PBEsol ΔSCF on r2SCAN+rVV10 geometries predicts that a Cl atom (in Cl2HOV; bonded to V; one of 2 alike) of the adsorbed product of the step O-VCl3* + H2O → O-VCl2(OH)* + HCl (earlier: VCl4 binds at O-H and loses Cl as HCl) on (101) surface of α-cristobalite SiO$_2$ with a single-silanol density of 4.9 nm⁻² (coverage 0.61 per nm²) (remark: its lab check passed, but had no case like this; the product may have lower forms) has a Cl 2p3/2 BE (vs. E$_{vac}$ of the adsorbate-free surface, one-point calibration to experiment) of 204.63 eV.

r2SCAN ΔSCF on r2SCAN+rVV10 geometries gives a Cl atom (in BCl2; bonded to B; one of 2 alike) of reacted BCl3 (split into BCl2HO (with OH from the slab, with no bond to the surface) and Cl (on Ge)) on Ge(100)-(2×1), with one OH and one H on each dimer, and every OH on the same side of the row (coverage 0.78 per nm²) (remark: its lab check passed, but had no case like this; other products may be lower) a Cl 2p3/2 BE (vs. E$_{vac}$ of the adsorbate-free surface, one-point calibration to experiment) of 204.56 eV.

RPBE ΔSCF on r2SCAN+rVV10 geometries gives a Cl atom (in Cl3Si; bonded to Si; accepting 2 H bonds from N; one of 3 alike) of the adsorbed product of the step N-H* + SiCl4 → N-SiCl3* + HCl on (111)-oriented TiN with one NH on every N site of the next growth layer (coverage 1.08 per nm²) (remark: its lab check passed, but had no case like this; an idealized termination; the product may have lower forms) a BE(Cl 2p3/2) relative to the Fermi edge with single-line experimental calibration of 200.41 eV.

r2SCAN ΔSCF on r2SCAN+rVV10 geometries gives a Cl atom (bonded to Nb; Cl-Nb 2.31 Å) of intact adsorbed NbCl5 on amorphous HfO2 with 6.7 OH per nm² (coverage 0.84 per nm²) (remark: its lab check passed, but had no case like this; one small patch, and a learned potential made the glass; a bond of the surface opens) a Cl 2p3/2 BE (vs. E$_{vac}$ of the adsorbate-free surface, one-point calibration to experiment) of 203.60 eV.

r2SCAN ΔSCF on r2SCAN+rVV10 geometries gives a Cl atom (bonded to Si of the surface; one of 2 alike) of reacted AlCl3 (split into AlCl (on N) and 2 × Cl (on Si)) on clean (10$\bar{1}$0) surface of β-Si$_3$N$_4$ (coverage 0.76 per nm²) (remark: its lab check passed, but had no case like this; other products may be lower) a Cl 2p3/2 BE (vs. E$_{vac}$ of the adsorbate-free surface, one-point calibration to experiment) of 205.47 eV.

r2SCAN ΔSCF on r2SCAN+rVV10 geometries predicts that a Cl atom (bonded to Mo, and to Zr of the surface; Cl-Mo 2.70 Å, Cl-surface Zr 2.56 Å) of intact adsorbed MoOCl4 on clean ($\bar{1}$11) face of ZrO$_2$ in the monoclinic phase (coverage 0.75 per nm²) (remark: its lab check passed, but had no case like this; partly dissociated, with a bond stretched by over 18%) has a Cl 2p3/2 BE (vs. E$_{vac}$ of the adsorbate-free surface, one-point calibration to experiment) of 203.23 eV.

HSE06 ΔSCF on r2SCAN+rVV10 geometries predicts that a Cl atom (in Cl3Zr; bonded to Zr; accepting an H bond from O; one of 3 alike) of the adsorbed product of the step O-H* + ZrCl4 → O-ZrCl3* + HCl on OH-terminated anatase TiO$_2$(001) (4.7 terminal OH nm⁻²) (coverage 0.78 per nm²) (remark: its lab check passed, but had no case like this; the real surface's full reconstruction is left out; the product may have lower forms) has a Cl 2p3/2 BE (vs. E$_{vac}$ of the adsorbate-free surface, one-point calibration to experiment) of 204.18 eV.

RPBE ΔSCF on r2SCAN+rVV10 geometries gives a Cl atom (in Cl3Ta; bonded to Ta; accepting an H bond from N; Cl-Ta 2.39 Å; one of 2 alike) of the adsorbed product of the step N-TaCl4* + H → N-TaCl3* + HCl (earlier: TaCl5 binds at N-H and loses Cl as HCl) on θ-TaN(0001), with a full layer of NH in the places of the next N (coverage 1.12 per nm²) (remark: its lab check passed, but had no case like this; an idealized termination; the program warned about the relaxation's electronic state; the slab is probably too thin, so it may be 0.4 eV off; the product may have lower forms) a BE(Cl 2p3/2) relative to the Fermi edge with single-line experimental calibration of 198.02 eV.

HSE06 ΔSCF on r2SCAN+rVV10 geometries predicts that a Cl atom (bonded to Zn of the surface) of reacted Si2Cl6 (split into Cl5Si2 (on O) and Cl (on Zn)) on hydroxylated wurtzite ZnO(0001) (5.6 bridging OH/nm²) (coverage 0.92 per nm²) (remark: its lab check passed, but had no case like this; the slab has an unscreened polarization field; the slab's own field lowers the top's lines by roughly 0.2 eV against the substrate's; other products may be lower) has a Cl 2p3/2 BE (vs. E$_{vac}$ of the adsorbate-free surface, one-point calibration to experiment) of 201.45 eV.

HSE06 ΔSCF on r2SCAN+rVV10 geometries predicts that a Cl atom (in Cl3Si; bonded to Si, and to Ga of the surface) of reacted SiCl4 (split into Cl3Si (on Ga and N) and Cl (on Ga)) on pristine GaN (10$\bar{1}$0) facet (coverage 1.01 per nm²) (remark: its lab check passed, but had no case like this; other products may be lower) has a Cl 2p3/2 BE (vs. E$_{vac}$ of the adsorbate-free surface, one-point calibration to experiment) of 205.40 eV.

HSE06 ΔSCF on r2SCAN+rVV10 geometries predicts that a Cl atom (bonded to Ta; Cl-Ta 2.37 Å; one of 4 alike) of intact adsorbed TaCl5 on silicon (100) surface in the 2×1 reconstruction with one fluorine atom bonded to each dimer atom (coverage 0.85 per nm²) (remark: its lab check passed, but had no case like this) has a Cl 2p3/2 BE (vs. E$_{vac}$ of the adsorbate-free surface, one-point calibration to experiment) of 204.78 eV.

r2SCAN ΔSCF on r2SCAN+rVV10 geometries gives a Cl atom (bonded to Nb; Cl-Nb 2.44 Å) of intact adsorbed NbCl5 on clean (0001)-oriented α-Al$_2$O$_3$ surface (coverage 0.73 per nm²) (remark: its lab check passed, but had no case like this; at best metastable, as a reacted form is lower; less sure, as electrons probably drifted into a level that the hole pulls down) a Cl 2p3/2 BE (vs. E$_{vac}$ of the adsorbate-free surface, one-point calibration to experiment) of 202.81 eV.